Q: What does r²SCAN+SOC give for Sc2PtSn in P21/m?
A: The density of states within about 0.2 eV of the Fermi energy is 0.215 states/eV per atom.

Q: What does DD-PBE0 give for dibismuth triselenide in Cm?
A: The calculated band-gap energy is 0.51 eV.
Experimentally, Bi2Se3 (rhombohedral, R-3m) has a band gap of 0.3 eV (single crystal).

Task: estimate the PBEsol result for the point defect S$_\text{Se}^{×}$ in Cd$_{2}$S$_{3}$SeZn$_{2}$ in R3m (32-atom cell).
Answer: calculated largest eigenvalue gap in the neighborhood of the Fermi level 1.123 eV and calculated HOMO-LUMO gap 1.123 eV

Q: What does r²SCAN+D3(BJ) give for the point defect N$_\text{O}$ (site 1 of 3) in cadmium gallium oxide in Ama2 (1 in 24)?
A: The substitution energy E$_{sub}$ is 4.84 eV.

Q: What does PBEsol give for radium telluride in Fm-3m?
A: The volume is 45.6 Å3/atom.

Q: What does PBEsol give for the CNVZr (11-20) surface in R-3m (6.2 Å film)?
A: The WF is 3.49 eV.

Task: estimate the rVV10 result for an atomically thin sheet of Hf$_{4}$S$_{7}$Se in Cm (1 layer).
Answer: enthalpy of formation -1.55 eV atom⁻¹

Task: estimate the vdW-DF-C09 result for Ca$_{2}$LaO$_{6}$Ta in C2/m.
Answer: harmonic mean of the directional hole effective masses 2.277 m_0

Task: estimate the SCAN+rVV10 result for the (110) surface of Hf5Ru4In in P4/mmm (9.0 Å film) (remark: doubtful: it includes the strain energy of another functional's geometry).
Answer: surface energy 2.40 J m⁻²

Q: What does SCAN+rVV10 give for the point defect Mg$_\text{i}^{×}$ in Cd$_{3}$Mg$_{2}$Se$_{6}$Zn in Cm (36-atom cell)?
A: The calculated largest eigenvalue gap in the neighborhood of the Fermi level is 0.609 eV and the calculated HOMO-LUMO gap is 0.269 eV.

Q: What does r2SCAN give for the MoTa$_{3}$ (110) surface in Fm-3m (4.6 Å film)?
A: The average distance from each atom to its closest neighbor is 2.639 Å, the height difference between the highest and lowest nuclei in the film is 2.328 Å and the min. internuclear distance is 2.611 Å.

Q: What does r²SCAN+rVV10 give for an atomically thin sheet of Hf$_{2}$Se$_{10}$V$_{2}$Zr in C2/m (1 layer)?
A: The WF is 5.90 eV.

Q: What does optB88-vdW give for a neutral Ca-on-Tl antisite in Ca3TlN in Pm-3m (40-atom cell) (remark: doubtful)?
A: The density of states within about 0.4 eV of the Fermi energy is 0.645 states/eV per atom.

Q: What does r2SCAN give for GeSi$_{2}$Sn$_{2}$ in C2/m?
A: The density of states within about 0.2 eV of the Fermi energy is 0.024 states/eV per atom, the Hill shear modulus is 43.21 GPa, the Young's modulus E in the Hill approximation is 106.0 GPa, the Poisson's ratio (Hill) is 0.226, the Vickers hardness (empirical model) is 6.524 GPa and the polycrystalline longitudinal sound velocity is 5.111 km/s.

Task: estimate the HSE06 result for the point defect V$_\text{Cd}^{×}$ in CdFRaSb in P4/nmm (32-atom cell).
Answer: calculated largest eigenvalue gap in the neighborhood of the Fermi level 0.909 eV and calculated HOMO-LUMO gap 0.000 eV

Q: What does r²SCAN+D3(BJ) give for the point defect Ca$_\text{Sr}^{×}$ (14-fold site) in Al$_{9}$CaSr$_{4}$ in R-3m (28-atom cell)?
A: The density of states within about 0.4 eV of the Fermi energy is 0.411 states/eV per atom.

Task: estimate the PBEsol result for the ilmenite-type cobalt titanium trioxide (0001) surface (18.4 Å film).
Answer: magnetization M 0.60 μB per atom

Task: estimate the HISS result for a neutral Mg interstitial in MgYZn4 in P6/mmm (36-atom cell).
Answer: density of states within about 0.4 eV of the Fermi energy 0.375 states/eV per atom

Task: estimate the LAK result for Si substituting for Ga in Cr6GaAs in Pm-3 (1 in 4) (remark: doubtful: it includes the strain energy of another functional's geometry).
Answer: substitution energy E$_{sub}$ -1.14 eV

Q: What does r²SCAN+D3(BJ) give for Ba2AlSiP in P21/m?
A: The electron band mass is 0.41 m_0.

Q: What does r²SCAN+D3(BJ) give for the point defect Pd$_\text{In}$ in InNTi$_{2}$ in P6$_{3}$/mmc (1 in 8)?
A: The density of states within about 0.4 eV of the Fermi energy is 0.479 states/eV per atom.

Task: estimate the HISS result for Al$_{2}$Se$_{2}$Te in Immm (remark: doubtful).
Answer: calculated band-gap energy 0.78 eV

Task: estimate the HSE06 result for Pd6Cu2Ge in P-62m.
Answer: density of states within about 0.2 eV of the Fermi energy 0.271 states/eV per atom

Q: What does r²SCAN+SOC give for TaNbPd4 in Cmmm?
A: The calculated band-gap energy is 0.00 eV.